Calculated properties

Crystal & Symmetry & Functional & V$_{zz}$(Si) [×10²¹ V/m²] & Asymmetry parameter of the electric field gradient at Si & V$_{zz}$(C) [×10²¹ V/m²] & Asymmetry parameter of the electric field gradient at C & V$_{zz}$(P) [×10²¹ V/m²] \\
\hline
Hf$_4$SiC$_2$P & P$\bar{6}$m2, hexagonal & r2SCAN & -8.16 & 0.00 & 0.18 & 0.00 & 0.01 \\